First-principles data

| compound | system | method | remark | result |
|---|---|---|---|---|
| Σ25 (534)[11-2] symmetric tilt grain boundary in CsCl-type IrAl | - | DFT (PBEsol) | not checked against measurements | separation energy 3.62 J m⁻² |
| substrate-free Hf0.5Zr0.5O2 film with a thickness of 8 cation layers, cut parallel to the (101) plane of the polar Pca21 crystal | polarized along c, alternating planes of hafnium and zirconium, 1 oxygen per 37 Å² of each face exchanged for 2 fluorine apiece | HSE06 on r²SCAN+rVV10 geometries | not checked against measurements; it may have no barrier to the lower form; only metastable | ΔE_vac (P+ surface minus P− surface) -1.99 eV; ionisation potential shift relative to the clean slab (measured from the bulk valence band maximum, averaged over the two faces) 1.87 eV |
| unsupported (101) slab of rutile TiO2 (space group P42/mnm) containing 6 cation layers | 2×1 cell, with 1 × (O replaced by 2 F) on each face per 50 Å² cell | r²SCAN+rVV10 | not checked against measurements | bond length averaged over cation layer 1 as counted from each of the two surfaces 1.873 Å; bond length averaged over cation layer 2 as counted from each of the two surfaces 1.942 Å; bond length averaged over cation layer 3 as counted from each of the two surfaces 1.950 Å |
| substitutional zirconium on an ruthenium site in a-Ru50Ta50 | arithmetic mean over sites | PBEsol on r²SCAN geometries | the same calculation in r2SCAN missed its lab check; a learned potential made the glass; some hops differ from the host atom's; only 2 sites gave a value; sites were chosen for an easy hop of the host's atom | vacancy-hop activation energy relative to Ru self-diffusion (migration barrier difference minus binding energy) -1.04 eV |
| S vacancy with added 2 F near the interface of amorphous SiO2 on monolayer MoS2 | 1.5 Å from interface 1 in monolayer MoS2 | HSE06+D3(BJ) | one site in one model; a nearby site is lower; a lower state of another sort isn't counted; includes a wider rearrangement of the stack; not checked against measurements | energy released on binding 2 free F atoms at constant charge -2 7.39 eV |
| P21/c monoclinic phase of ZrO2 with Al dopants on 6.25% of cation sites and Ta co-dopants on 6.25% | film constrained in plane to the (001) net of the polar phase, biaxially strained by +2%, own lowest-energy orientation, alloy modeled by one Zr28Al2Ta2O64 SQS | r²SCAN+rVV10 | not checked against measurements | smallest of the three pseudocubic lattice parameters 5.108 Å; intermediate axis length of the pseudocubic unit cell 5.120 Å; longest pseudocubic axis 5.378 Å |
| amorphous gallium zinc oxide with an atomic Ga:Zn ratio of 1:5 | Zn atom (bonded to 4 O at 1.92 to 2.04 Å), defect-free, melt-quenched sample 2 | r²SCAN with semicore states | such values missed their lab check; a learned potential made the glass | ⁶⁷Zn quadrupolar coupling constant C_Q 29.8 MHz |
| gaseous SiOI⁻ | singlet, anion of: iodooxosilicon | ωB97X-D3(BJ) | - | Si–O interatomic distance 1.534 Å; Si–I interatomic distance 2.779 Å; θ_I-Si-O 108 ° |